| formula | space group | system | method | average outward displacement of the defect's nearest neighbors [Å] | maximum atomic displacement in the host lattice [Å] |
|---|---|---|---|---|---|
| ZrMnPt2 | I4/mmm | neutral Mn vacancy, 32-atom cell | r²SCAN | -0.034 | 0.169 |